Relaxed structures from a DFT study of O on P's site next to Sn on In's site in InP (F-43m)

They can include metastable forms and reference structures, such as a clean host or a free molecule. Learned potentials proposed many of the starting structures, and made any amorphous part.

A periodic cell (In127OP127Sn), relaxed in DD-r2SCAN (10.3% exact exchange):
256
Lattice="-11.784 11.784 11.784 11.784 -11.784 11.784 11.784 11.784 -11.784" pbc="T T T"
In 8.897 12.032 -8.897
P 10.312 10.41 -7.462
P 7.379 7.383 -7.379
P 13.247 7.389 -7.383
P 7.337 13.297 -7.337
In 8.853 8.902 -5.957
In 5.9 5.908 -5.9
In 11.785 5.908 -5.903
In 5.887 11.786 -5.887
P 10.303 7.403 -4.457
P 7.362 4.427 -4.422
P 13.256 4.428 -4.424
P 4.418 7.363 -4.418
P 7.372 10.315 -4.429
P 4.413 13.256 -4.413
In 8.838 5.916 -2.969
In 5.897 8.838 -2.953
In 11.781 8.84 -2.953
In 2.954 17.657 -2.954
In 17.741 2.93 -2.882
In 5.887 2.95 -2.945
In 11.784 2.953 -2.949
In 2.943 5.887 -2.944
In 14.737 5.886 -2.946
In 2.941 11.779 -2.942
In 8.84 11.785 -2.947
In 5.887 14.723 -2.934
P 7.364 1.478 -1.473
P 13.256 1.475 -1.476
P 4.394 4.401 -1.463
P 10.305 4.433 -1.488
P 16.213 4.411 -1.469
P 1.467 7.357 -1.468
P 7.356 7.359 -1.473
P 13.257 7.364 -1.48
P 4.419 10.304 -1.474
P 10.309 10.308 -1.472
P 1.471 13.257 -1.471
P 7.366 13.251 -1.469
P 4.42 16.197 -1.465
P 1.484 19.123 -1.485
P 19.246 1.472 -1.374
In 5.894 -0.001 -0.001
In 11.784 0.001 0.001
In 17.685 0.003 0.003
In 2.907 2.903 -0.014
In 14.731 2.943 0.001
In 8.839 2.954 -0.005
In -0.004 5.883 0.003
In 5.876 5.881 -0.001
In 11.781 5.894 -0.005
In 2.944 8.831 0.002
In 8.83 8.835 -0.001
In -0.001 11.783 0.001
In 5.889 11.779 0.003
In 2.943 14.727 0.006
In 0 17.673 -0.001
Sn -0.161 0.16 0.16
P 7.364 -1.474 1.479
P 13.256 -1.476 1.475
P 19.246 -1.374 1.472
P 4.41 1.466 1.466
P 10.306 1.471 1.471
P 16.207 1.477 1.478
P 1.374 4.321 1.472
P 7.36 4.418 1.471
P 13.252 4.417 1.467
P 4.38 7.327 1.481
P -1.478 7.361 1.478
P 10.306 7.364 1.471
P 1.475 10.312 1.475
P 7.35 10.296 1.478
P -1.472 13.261 1.471
P 4.42 13.255 1.477
P 1.473 16.203 1.479
P -1.467 19.157 1.466
O -1.973 1.972 1.972
In 17.741 -2.882 2.93
In 2.907 -0.014 2.903
In 14.731 0.001 2.943
In -0.249 2.886 2.887
In 5.885 2.937 2.937
In 11.781 2.942 2.943
In 2.882 5.827 2.93
In 8.832 5.892 2.946
In 14.718 5.897 2.939
In -0.002 8.837 2.943
In 5.867 8.815 2.945
In 11.777 8.84 2.944
In -2.943 11.786 2.943
In 8.829 11.778 2.945
In -2.937 17.682 2.937
In 0.014 20.661 2.903
In 5.887 -2.945 2.951
In 11.784 -2.949 2.954
In 8.839 -0.006 2.954
In 17.647 2.971 2.971
In -2.971 5.921 2.971
In 2.948 11.783 2.954
In 0.005 14.729 2.954
In 5.892 14.73 2.952
In 2.945 17.681 2.951
P 1.374 1.472 4.322
P 7.362 -4.422 4.427
P 13.256 -4.424 4.428
P 4.394 -1.463 4.401
P 10.305 -1.488 4.433
P 16.213 -1.469 4.411
P 7.36 1.471 4.418
P 13.252 1.467 4.417
P -1.513 4.447 4.447
P 4.4 4.405 4.405
P 10.305 4.413 4.413
P 16.176 4.435 4.435
P -4.435 7.391 4.435
P 1.468 7.354 4.411
P 7.356 7.362 4.422
P 13.248 7.364 4.413
P -1.467 10.315 4.417
P 4.424 10.311 4.428
P 10.305 10.31 4.419
P -4.414 13.262 4.413
P 1.487 13.262 4.433
P 7.366 13.255 4.424
P -1.472 16.208 4.418
P 4.422 16.206 4.427
In 2.882 2.93 5.827
In 5.9 -5.9 5.908
In 11.785 -5.903 5.908
In 8.838 -2.969 5.916
In 2.943 -2.944 5.887
In 14.737 -2.946 5.886
In -0.004 0.003 5.883
In 5.876 -0.001 5.881
In 11.781 -0.005 5.894
In 8.832 2.946 5.892
In 14.718 2.939 5.897
In -2.971 2.971 5.921
In -5.898 5.898 5.898
In -0.002 5.897 5.897
In 5.875 5.883 5.884
In 11.779 5.885 5.885
In -2.94 8.849 5.897
In 2.945 8.831 5.886
In 8.833 8.839 5.897
In -5.885 11.788 5.885
In 0.005 11.787 5.894
In 5.902 11.783 5.908
In -2.946 14.735 5.892
In 2.969 14.729 5.916
P 4.38 1.48 7.327
P 7.379 -7.379 7.383
P 13.247 -7.383 7.389
P 10.303 -4.457 7.403
P 4.418 -4.419 7.364
P 1.467 -1.468 7.357
P 7.356 -1.473 7.36
P 13.257 -1.48 7.365
P -1.478 1.477 7.361
P 10.306 1.471 7.364
P -4.435 4.435 7.392
P 1.468 4.411 7.355
P 7.356 4.422 7.362
P 13.248 4.413 7.364
P -7.367 7.367 7.367
P -1.472 7.37 7.371
P 4.42 7.365 7.366
P 10.309 7.357 7.357
P -4.413 10.319 7.364
P 1.479 10.31 7.365
P 7.382 10.321 7.389
P -7.357 13.258 7.357
P -1.472 13.261 7.364
P 4.457 13.264 7.403
In 5.897 -2.953 8.838
In 11.781 -2.953 8.84
In 2.944 0.002 8.831
In 8.83 -0.001 8.835
In -0.002 2.943 8.837
In 5.867 2.945 8.815
In 11.777 2.943 8.84
In -2.94 5.897 8.85
In 2.945 5.886 8.831
In 8.833 5.897 8.839
In -5.874 8.83 8.83
In 0.005 8.842 8.842
In 5.897 8.84 8.84
In 11.818 8.814 8.814
In -8.814 11.75 8.814
In -2.944 11.79 8.84
In 2.953 11.786 8.84
In 8.853 -5.957 8.902
In 8.88 11.77 8.877
P 7.372 -4.429 10.315
P 4.419 -1.474 10.304
P 10.309 -1.472 10.308
P 1.475 1.475 10.312
P 7.35 1.478 10.296
P -1.467 4.417 10.315
P 4.424 4.428 10.311
P 10.305 4.419 10.311
P -4.413 7.364 10.319
P 1.479 7.364 10.31
P 7.382 7.389 10.321
P -7.339 10.299 10.299
P -1.473 10.313 10.313
P 4.426 10.316 10.316
P 10.409 10.308 10.308
P -10.308 13.158 10.308
P 10.312 -7.462 10.41
In -8.814 8.814 11.75
In 5.887 -5.887 11.786
In 2.941 -2.942 11.779
In 8.84 -2.947 11.785
In -0.001 0.001 11.783
In 5.889 0.003 11.779
In -2.943 2.942 11.786
In 8.829 2.945 11.779
In 2.948 2.953 11.783
In -5.885 5.885 11.788
In 0.005 5.894 11.787
In 5.902 5.908 11.783
In -2.944 8.84 11.79
In 2.953 8.84 11.786
In 8.88 8.877 11.77
In 8.897 -8.897 12.032
P -10.308 10.308 13.158
P 7.337 -7.337 13.297
P 4.413 -4.414 13.256
P 1.471 -1.471 13.257
P 7.366 -1.469 13.251
P -1.472 1.471 13.262
P 4.42 1.477 13.255
P -4.414 4.413 13.262
P 1.487 4.433 13.262
P 7.366 4.424 13.255
P -7.357 7.357 13.258
P -1.472 7.364 13.261
P 4.457 7.403 13.265
In 5.887 -2.935 14.723
In 2.943 0.006 14.728
In 0.005 2.954 14.729
In 5.892 2.951 14.73
In -2.946 5.892 14.735
In 2.969 5.916 14.729
P 4.42 -1.465 16.197
P 1.473 1.478 16.203
P -1.472 4.418 16.208
P 4.422 4.427 16.206
In 2.954 -2.954 17.657
In 0 -0.001 17.673
In -2.937 2.937 17.683
In 2.945 2.95 17.681
P 1.484 -1.485 19.123
P -1.467 1.466 19.158
In 0.014 2.903 20.661

A periodic cell (In127OP127Sn, charge +2), relaxed in r2SCAN:
256
Lattice="-11.8135 11.8135 11.8135 11.8135 -11.8135 11.8135 11.8135 11.8135 -11.8135" pbc="T T T"
P 13.287 10.337 -10.336
In 11.812 8.862 -8.856
In 8.867 11.809 -8.853
P 7.377 7.385 -7.374
P 13.293 7.389 -7.382
P 10.332 10.325 -7.37
P 7.386 13.287 -7.379
In 5.908 5.903 -5.896
In 11.81 5.913 -5.91
In 8.858 8.845 -5.887
In 11.81 11.808 -5.904
P 7.393 4.419 -4.418
P 13.287 4.433 -4.43
P 4.429 7.384 -4.428
P 10.332 7.355 -4.399
P 7.376 10.336 -4.43
P 13.292 10.332 -4.429
P 10.334 13.288 -4.431
P 7.373 16.242 -4.433
In 14.762 5.911 -2.956
In 5.907 8.857 -2.952
In 11.808 8.86 -2.952
In 8.853 11.817 -2.956
In 5.881 14.767 -2.973
In 5.961 2.95 -2.896
In 17.718 2.959 -2.946
In 2.958 5.903 -2.95
In 8.857 5.868 -2.914
In 2.949 11.817 -2.947
In 2.956 17.725 -2.947
P 19.199 1.482 -1.478
P 4.438 4.421 -1.468
P 16.221 4.43 -1.463
P 7.389 7.378 -1.469
P 13.288 7.379 -1.468
P 4.43 10.336 -1.48
P 10.335 10.343 -1.48
P 1.477 13.289 -1.467
P 7.365 13.294 -1.493
P 4.427 16.245 -1.476
P 1.479 19.199 -1.474
P 7.478 1.475 -1.377
P 10.343 4.358 -1.405
In 5.906 0.003 0.004
In 14.78 2.928 0.012
In 2.946 2.951 0.003
In 5.917 5.895 -0.005
In 11.784 5.929 -0.013
In 17.717 5.906 0.003
In 2.958 8.854 -0.002
In 8.854 8.877 -0.005
In 0 11.808 0.008
In 5.902 11.818 -0.004
In 2.952 14.772 0.007
In 8.849 14.762 -0.006
In 0.004 17.725 0.009
In 8.952 2.902 0.191
P 19.199 -1.478 1.483
P 7.478 -1.378 1.475
P 4.429 1.478 1.479
P 16.261 1.476 1.476
P 22.148 1.473 1.474
P 13.182 4.344 1.482
P 1.471 4.43 1.474
P 7.392 4.415 1.514
P 16.199 7.345 1.479
P 4.442 7.371 1.476
P 10.332 7.397 1.48
P 1.482 10.33 1.477
P 7.381 10.344 1.476
P -1.477 13.287 1.482
P 4.429 13.292 1.477
P 7.379 16.241 1.475
P 1.49 16.26 1.484
P -1.477 19.199 1.481
O 10.186 1.8 1.801
In 14.78 0.012 2.929
In 8.952 0.191 2.902
Sn 11.609 2.888 2.889
In 2.943 5.911 2.947
In 8.831 5.951 2.945
In -0.003 8.859 2.948
In 5.904 8.866 2.947
In 2.954 11.813 2.949
In 0.002 14.776 2.949
In 5.961 -2.897 2.951
In 17.718 -2.946 2.96
In 2.946 0.002 2.952
In -0.003 2.95 2.95
In 5.867 2.969 2.97
In 17.742 2.955 2.956
In -2.951 5.91 2.954
In 14.725 5.875 2.978
In 11.809 8.883 2.952
In 8.86 11.821 2.951
In 5.903 14.767 2.954
In 2.975 17.747 2.952
P 13.182 1.482 4.344
P 7.393 -4.418 4.419
P 13.287 -4.431 4.433
P 4.438 -1.468 4.421
P 16.221 -1.463 4.43
P 10.343 -1.405 4.358
P 1.471 1.473 4.431
P 7.392 1.514 4.415
P -1.481 4.426 4.427
P 4.41 4.442 4.442
P 10.304 4.42 4.421
P 16.235 4.419 4.419
P 1.471 7.384 4.428
P 7.377 7.396 4.446
P 13.279 7.39 4.425
P -1.483 10.334 4.424
P 4.43 10.338 4.428
P 10.337 10.348 4.433
P 1.478 13.293 4.424
P 7.383 13.295 4.43
P -1.477 16.25 4.426
P 4.433 16.253 4.429
In 5.908 -5.896 5.903
In 11.81 -5.911 5.913
In 2.958 -2.95 5.903
In 14.762 -2.957 5.911
In 8.857 -2.915 5.869
In 5.917 -0.005 5.896
In 11.784 -0.014 5.93
In 17.717 0.002 5.906
In 2.943 2.946 5.911
In -2.951 2.954 5.91
In 14.725 2.978 5.875
In 0.001 5.898 5.898
In 5.897 5.91 5.91
In 11.84 5.912 5.913
In 17.714 5.909 5.909
In -2.961 8.864 5.901
In 2.957 8.853 5.895
In 8.865 8.874 5.911
In -5.909 11.817 5.909
In 0.001 11.81 5.886
In 5.913 11.812 5.899
In -2.958 14.771 5.89
In 2.95 14.774 5.896
In 8.855 14.767 5.914
In 8.83 2.945 5.952
P 16.199 1.479 7.346
P 7.377 -7.375 7.385
P 13.293 -7.383 7.389
P 4.429 -4.428 7.384
P 10.332 -4.4 7.355
P 7.389 -1.47 7.378
P 13.288 -1.468 7.379
P 4.442 1.476 7.372
P 10.332 1.479 7.398
P 1.471 4.427 7.384
P 7.377 4.445 7.397
P 13.279 4.424 7.39
P -7.386 7.384 7.385
P -1.492 7.371 7.371
P 4.426 7.386 7.386
P 10.334 7.371 7.371
P -4.431 10.341 7.39
P 1.475 10.333 7.372
P 7.384 10.341 7.386
P -7.346 13.295 7.424
P -1.478 13.288 7.364
P 4.437 13.303 7.373
In 8.858 -5.888 8.846
In 0.015 8.82 8.821
In -2.959 11.837 8.841
In 2.988 11.792 8.818
In -0.022 14.774 8.828
In 11.812 -8.857 8.863
In 5.907 -2.952 8.857
In 11.808 -2.953 8.86
In 2.958 -0.002 8.854
In 8.854 -0.005 8.877
In -0.003 2.948 8.859
In 5.904 2.947 8.867
In 11.809 2.951 8.883
In -2.961 5.9 8.865
In 2.958 5.894 8.854
In 8.865 5.91 8.874
In -5.91 8.864 8.864
In 5.916 8.854 8.854
In 11.818 8.856 8.856
In -8.857 11.819 8.865
In 8.864 11.816 8.86
P 13.287 -10.337 10.337
P 10.332 -7.37 10.325
P 7.376 -4.43 10.337
P 13.292 -4.43 10.332
P 4.43 -1.48 10.336
P 10.335 -1.48 10.343
P 1.482 1.476 10.33
P 7.381 1.476 10.345
P -1.483 4.424 10.334
P 4.43 4.428 10.339
P 10.337 4.433 10.348
P -4.431 7.389 10.341
P 1.475 7.371 10.334
P 7.384 7.386 10.342
P -7.378 10.343 10.343
P -1.509 10.304 10.305
P 4.435 10.335 10.335
P 10.336 10.331 10.331
P 1.492 13.311 10.303
In 0.234 11.563 11.564
In 8.867 -8.854 11.81
In 11.81 -5.904 11.809
In 8.853 -2.957 11.818
In 2.949 -2.948 11.817
In 0 0.007 11.809
In 5.902 -0.004 11.819
In 2.954 2.948 11.814
In 8.86 2.951 11.822
In -5.909 5.909 11.817
In 0.001 5.886 11.81
In 5.913 5.899 11.812
In -2.959 8.84 11.837
In 2.988 8.818 11.792
In -8.857 8.865 11.819
In 8.864 8.86 11.816
In 5.927 11.805 11.806
In 11.812 11.809 11.81
P 7.386 -7.38 13.287
P 10.334 -4.431 13.288
P 1.477 -1.468 13.29
P 7.365 -1.493 13.294
P -1.477 1.481 13.287
P 4.429 1.476 13.292
P 1.478 4.423 13.294
P 7.383 4.429 13.295
P -7.346 7.424 13.296
P -1.478 7.364 13.288
P 4.437 7.372 13.303
P 1.492 10.303 13.312
In 5.881 -2.974 14.768
In 2.952 0.007 14.773
In 8.849 -0.006 14.762
In 0.002 2.948 14.776
In 5.903 2.954 14.767
In -2.958 5.89 14.772
In 2.95 5.895 14.774
In 8.855 5.914 14.767
In -0.022 8.828 14.774
P 7.373 -4.434 16.242
P 4.427 -1.476 16.245
P 7.379 1.474 16.241
P 1.49 1.483 16.26
P -1.477 4.426 16.25
P 4.433 4.428 16.254
In 2.956 -2.947 17.725
In 0.004 0.008 17.725
In 2.975 2.952 17.747
P 1.479 -1.474 19.199
P -1.477 1.48 19.2

A periodic cell (In127OP127Sn), relaxed in r2SCAN:
256
Lattice="-11.8135 11.8135 11.8135 11.8135 -11.8135 11.8135 11.8135 11.8135 -11.8135" pbc="T T T"
In 8.918 12.06 -8.919
P 10.337 10.435 -7.48
P 7.397 7.401 -7.397
P 13.28 7.407 -7.401
P 7.356 13.33 -7.356
In 8.875 8.923 -5.972
In 5.914 5.923 -5.915
In 11.814 5.922 -5.918
In 5.901 11.815 -5.902
P 10.329 7.421 -4.468
P 7.38 4.438 -4.433
P 13.29 4.439 -4.435
P 4.429 7.382 -4.429
P 7.391 10.341 -4.44
P 4.424 13.289 -4.425
In 5.901 2.958 -2.953
In 11.814 2.961 -2.956
In 2.951 5.901 -2.951
In 8.86 5.931 -2.976
In 14.774 5.901 -2.953
In 5.912 8.86 -2.961
In 11.811 8.862 -2.96
In 8.863 11.814 -2.954
In 2.961 17.702 -2.961
In 17.785 2.938 -2.89
In 2.949 11.808 -2.949
In 5.901 14.76 -2.942
P 7.383 1.482 -1.477
P 13.289 1.478 -1.479
P 4.406 4.412 -1.467
P 10.331 4.444 -1.491
P 16.253 4.422 -1.473
P 1.471 7.376 -1.472
P 7.374 7.378 -1.476
P 13.29 7.383 -1.483
P 4.43 10.33 -1.477
P 10.335 10.334 -1.476
P 1.475 13.29 -1.475
P 7.385 13.284 -1.472
P 4.431 16.238 -1.468
P 1.487 19.172 -1.488
P 19.293 1.476 -1.379
In 5.909 -0.001 0
In 11.814 0.001 0.001
In 17.729 0.003 0.003
In 2.914 2.911 -0.014
In 8.861 2.961 -0.005
In 14.768 2.95 0.001
In -0.004 5.898 0.003
In 5.891 5.896 -0.001
In 11.81 5.909 -0.005
In 2.951 8.853 0.002
In 8.852 8.857 -0.001
In -0.001 11.813 0.001
In 5.904 11.808 0.003
In 2.951 14.764 0.006
In 0 17.717 0
Sn -0.166 0.165 0.166
P 7.383 -1.477 1.482
P 13.289 -1.479 1.479
P 19.293 -1.379 1.476
P 4.421 1.47 1.47
P 10.332 1.475 1.475
P 16.247 1.481 1.481
P 1.378 4.334 1.476
P 7.378 4.429 1.475
P 13.285 4.428 1.471
P 4.392 7.346 1.484
P -1.482 7.379 1.481
P 10.332 7.382 1.475
P 1.479 10.338 1.479
P 7.369 10.322 1.482
P -1.475 13.295 1.475
P 4.431 13.288 1.481
P 1.477 16.244 1.482
P -1.47 19.205 1.47
O -1.971 1.97 1.97
In 17.785 -2.89 2.938
In 2.914 -0.015 2.911
In -0.247 2.894 2.895
In 5.9 2.944 2.944
In 11.811 2.95 2.95
In 2.89 5.842 2.938
In 14.755 5.912 2.947
In -2.95 11.816 2.95
In -2.945 17.727 2.944
In 0.014 20.712 2.911
In 5.901 -2.953 2.958
In 11.814 -2.956 2.961
In 8.861 -0.006 2.962
In 14.768 0.001 2.95
In 17.691 2.978 2.978
In -2.978 5.936 2.978
In 8.854 5.906 2.953
In 5.882 8.837 2.953
In -0.002 8.859 2.95
In 11.807 8.862 2.951
In 2.956 11.813 2.961
In 8.852 11.808 2.952
In 0.005 14.766 2.962
In 5.906 14.766 2.959
In 2.952 17.725 2.958
P 1.378 1.476 4.334
P 7.38 -4.433 4.438
P 13.29 -4.436 4.439
P 4.406 -1.467 4.412
P 10.331 -1.491 4.444
P 16.253 -1.473 4.422
P 7.378 1.475 4.429
P 13.285 1.471 4.428
P 4.412 4.416 4.416
P 10.331 4.424 4.424
P 16.217 4.446 4.446
P -4.446 7.41 4.446
P 1.472 7.373 4.422
P 7.375 7.38 4.433
P 13.281 7.382 4.424
P -1.471 10.341 4.428
P 4.435 10.337 4.439
P 10.331 10.336 4.43
P -4.425 13.295 4.424
P 1.491 13.295 4.444
P 7.384 13.288 4.435
P -1.476 16.248 4.429
P 4.433 16.246 4.438
P -1.517 4.457 4.457
In 2.89 2.938 5.842
In 5.915 -5.915 5.923
In 11.814 -5.918 5.923
In 2.951 -2.951 5.902
In 8.86 -2.976 5.931
In 14.774 -2.954 5.901
In -0.004 0.003 5.898
In 5.891 -0.001 5.896
In 11.81 -0.005 5.909
In 14.755 2.947 5.912
In -2.979 2.978 5.936
In 8.854 2.953 5.907
In -5.913 5.913 5.913
In -0.002 5.912 5.912
In 5.89 5.898 5.899
In 11.808 5.9 5.9
In -2.947 8.872 5.912
In 2.953 8.853 5.901
In 8.855 8.861 5.912
In -5.9 11.818 5.9
In 0.005 11.816 5.909
In 5.917 11.812 5.923
In -2.953 14.772 5.907
In 2.976 14.766 5.931
P 4.392 1.484 7.346
P 7.397 -7.397 7.401
P 13.28 -7.401 7.407
P 10.329 -4.468 7.422
P 4.429 -4.43 7.382
P 1.471 -1.472 7.376
P 7.374 -1.477 7.378
P 13.29 -1.484 7.383
P -1.482 1.481 7.379
P 10.332 1.475 7.382
P -4.447 4.446 7.41
P 1.472 4.422 7.373
P 7.375 4.433 7.38
P 13.281 4.424 7.382
P -7.386 7.386 7.386
P -1.476 7.389 7.389
P 4.431 7.384 7.384
P 10.335 7.376 7.376
P -4.425 10.345 7.382
P 1.483 10.336 7.383
P 7.401 10.346 7.407
P -7.376 13.291 7.376
P -1.475 13.294 7.382
P 4.467 13.297 7.422
In 5.882 2.952 8.837
In 11.846 8.837 8.837
In -8.838 11.78 8.837
In 8.875 -5.972 8.923
In 5.912 -2.961 8.86
In 11.811 -2.96 8.862
In 2.951 0.002 8.853
In 8.852 -0.001 8.857
In -0.002 2.95 8.859
In 11.807 2.951 8.863
In -2.947 5.912 8.872
In 2.953 5.901 8.853
In 8.855 5.911 8.861
In -5.889 8.852 8.853
In 0.005 8.864 8.864
In 5.912 8.862 8.862
In -2.951 11.82 8.863
In 2.96 11.816 8.862
In 8.902 11.799 8.899
P 7.391 -4.44 10.341
P 4.43 -1.477 10.33
P 10.335 -1.476 10.334
P 1.479 1.478 10.338
P 7.369 1.482 10.322
P -1.471 4.428 10.341
P 4.435 4.439 10.337
P 10.331 4.43 10.336
P -4.425 7.382 10.345
P 1.483 7.383 10.336
P 7.401 7.407 10.347
P -7.359 10.325 10.326
P -1.477 10.338 10.338
P 4.437 10.342 10.342
P 10.434 10.335 10.335
P -10.335 13.192 10.335
P 10.337 -7.48 10.435
In 5.901 -5.902 11.815
In 8.863 -2.955 11.815
In 2.949 -2.949 11.809
In -0.001 0.001 11.813
In 5.904 0.003 11.808
In -2.95 2.95 11.816
In 2.956 2.961 11.813
In 8.852 2.952 11.808
In -5.9 5.9 11.818
In 0.005 5.909 11.816
In 5.917 5.922 11.812
In -8.837 8.837 11.781
In -2.951 8.862 11.82
In 2.96 8.862 11.816
In 8.902 8.898 11.799
In 8.919 -8.919 12.06
P -10.335 10.335 13.192
P 7.356 -7.356 13.33
P 4.424 -4.425 13.289
P 1.475 -1.475 13.29
P 7.385 -1.472 13.284
P -1.475 1.475 13.295
P 4.431 1.481 13.288
P -4.425 4.424 13.295
P 1.491 4.444 13.295
P 7.384 4.435 13.289
P -7.376 7.376 13.291
P -1.475 7.382 13.294
P 4.467 7.421 13.297
In 5.901 -2.942 14.76
In 2.951 0.006 14.765
In 0.005 2.961 14.766
In 5.906 2.959 14.767
In -2.953 5.906 14.772
In 2.976 5.931 14.766
P 4.431 -1.469 16.238
P 1.477 1.482 16.244
P -1.476 4.429 16.248
P 4.433 4.438 16.246
In 2.961 -2.961 17.702
In 0 -0.001 17.717
In -2.945 2.944 17.727
In 2.952 2.958 17.725
P 1.487 -1.488 19.172
P -1.47 1.47 19.206
In 0.014 2.911 20.712
